Calculated properties

## ferroelectric orthorhombic hafnium oxide, W_Hf, charge -2, spin 1, about C1 symmetry, nucleus: Hf with 7 O at 2.05 to 2.24 Å, 3.39 Å from the atom with the most spin
HSE06 results
remark: hardly checked against measurements for such a metal; this charge is never the stable one; the electron may be partly the host's own; the isotropic part lacks core polarization
¹⁷⁷Hf Fermi contact hyperfine interaction: 13.6 MHz
¹⁷⁷Hf dipolar HFC A_dip (A∥ = A_iso + 2A_dip): -0.35 MHz